DFT results

At the r2SCAN meta-GGA level, TiSn3O8 (space group Immm) shows a Ti 3d PDOS per atom integrated over occupied states of 1.9, a band center ε_3d − E_VBM of occupied Ti states of -3.31 eV, a Sn 5s PDOS per atom integrated over occupied states of 0.6, a band center ε_5s − E_VBM of occupied Sn states of -6.69 eV, a Sn 5p PDOS per atom integrated over occupied states of 0.9 and a band center ε_5p − E_VBM of occupied Sn states of -4.07 eV.
At the r2SCAN+rVV10 shifted to the HSE06 gap level, triclinic C14H16FN5O3 (space group P-1, #2) shows a refractive index for 589 nm light polarised at an angle of 35° to the a-axis of 1.55, a refractive index n for 589 nm light polarised at 7° to the c axis of 1.95 and an index of refraction at 589 nm along a principal axis tilted 36° from b of 2.20.
At the r2SCAN meta-GGA level, Y5Ag4Ga (space group P4/mmm) shows a worst-axis resistivity scaling figure of merit ρ0 × λ of 25.8 ×10⁻¹⁶ Ω m².
At the r2SCAN meta-GGA level, monoclinic HgYRbO3 (space group P2_1/m, #11) shows a closest Hg–O contact distance of 1.95 Å, a closest Y–O contact distance of 2.26 Å and a closest Rb–O contact distance of 2.74 Å.
At the r2SCAN+rVV10 level, trigonal ThTlLiCl6 (space group P-31c, #163) shows a formation energy of -2.14 eV/atom.
According to r2SCAN+U, orthorhombic PuFePb2O8 (space group Cmmm, #65) has a net magnetic moment μ of 0.00 μ_B/atom.
According to r2SCAN meta-GGA, CaZn(AsO4)F (space group C2/c) has a closest As–O contact distance of 1.70 Å, a closest Zn–F contact distance of 1.96 Å and a closest Ca–F contact distance of 2.23 Å.
At the r2SCAN+rVV10 level, monoclinic Bi2Ca6P (space group P2_1/c, #14) shows a zz component of the Bi electric-field-gradient tensor in its principal axis system of -18.0 ×10²¹ V/m², an asymmetry parameter η of the Bi EFG tensor of 0.33, a magnitude of e²qQ/h at the Bi site of 184 MHz, a highest ν_NQR(Bi) of 30.3 MHz, a zz component of the P electric-field-gradient tensor in its principal axis system of -1.86 ×10²¹ V/m² and an asymmetry parameter η of the P EFG tensor of 0.85.
According to r2SCAN+U, BiFeCr2O8 (space group C2/m) has an electron effective mass for density of states calculations of 2.3 m0, an effective conduction band density of states (300 K) of 8.8e+19 cm^-3, a splitting between the lowest CB and the next like-spin CB of 0.42 eV, a spin splitting between the conduction band edges of 0.72 eV, a hole effective mass of 1.5 m0 and a hole DOS mass mdh of 1.6 m0.
According to r2SCAN+rVV10, orthorhombic C8H4CuN2O4 (space group Pnma, #62) has a bulk modulus of 34 GPa.
At the r2SCAN meta-GGA level, orthorhombic Zn4LaSr (space group Imm2, #44) shows a spectral width of the hyperbolic regime of 0.00 eV and a mean imaginary part of the interband dielectric function from 800 to 2500 nm of 47.
According to r2SCAN+rVV10, SrY4Se5 (space group C2/m) has an unscreened Drude plasma energy of 3.74 eV, a smallest eigenvalue of the unscreened plasma frequency tensor of 2.63 eV, an energy of the lowest plasmon mode of 2.48 eV, an extent of the optically clear region above the plasmon energy of 0.00 eV, a Q_LSP (−ε′/ε″) at 633 nm of 1.6 and a solar absorptance αs (opaque) of 39 %.
At the r2SCAN meta-GGA level, tetragonal OsNi3Ce2Si4 (space group P-4m2, #115) shows a density of states at the Fermi level with spin-orbit coupling of 0.53 per eV per atom.
According to r2SCAN meta-GGA, tetragonal AgNi6W (space group P4/mmm, #123) has a PDOS(EF) of tungsten 5d orbitals per eV per atom of W of 0.31, a PDOS(EF) of nickel 3d orbitals per eV per atom of Ni of 0.47 and a PDOS(EF) of silver 4d orbitals per eV per atom of Ag of 0.14.
At the r2SCAN+rVV10 level, monoclinic SnSrS2 (space group P2_1/c, #14) shows a m*h,b of 0.31 m0, an effective mass of holes at an angle of 18° to [10−1] of 0.34 m0 and an effective mass of holes at an angle of 18° to [101] of 0.38 m0.
At the r2SCAN meta-GGA level, Nb4Al2C (space group Fd-3m) shows a CIE 1976 lightness of 79, a colour parameter a* of 1, a CIE b* of 2 and a CIELAB chroma C* of 2.